formula	symmetry	case	functional	remark	result
diamond-cubic Ge	Fd-3m	In on Ge's site next to N on Ge's site, at the measured lattice, charge -1, spin 1/2, about C3v symmetry	PBEsol on HSE06 geometries	the cell is far too small for this state; sensitive to the k-mesh	total germanium spin population 0.94 electrons; total indium spin population 0.02 electrons; total nitrogen spin population 0.05 electrons
zinc blende Si0.5Ge0.5	-	substitutional nickel impurity at the silicon site, an ordered alloy, charge +1, spin 1/2, about C3v symmetry	PBEsol on HSE06 geometries	sensitive to the k-mesh	total germanium spin population 0.41 electrons; total nickel spin population 0.30 electrons; total silicon spin population 0.29 electrons
α-quartz SiO2	P3221	Ge on Si's site next to Sn on Si's site, charge -1, spin 1/2, about C1 symmetry	DD-PBE0 on HSE06 geometries	a lower, rearranged state exists	total germanium spin population 0.01 electrons; total oxygen spin population 0.55 electrons; total silicon spin population 0.01 electrons; total tin spin population 0.43 electrons
rutile GeO2	P42/mnm	Ru on Ge's site, charge 0, spin 1, about D2h symmetry	HSE06 hybrid DFT	-	total germanium spin population 0.00 electrons; total oxygen spin population 0.49 electrons; total ruthenium spin population 1.50 electrons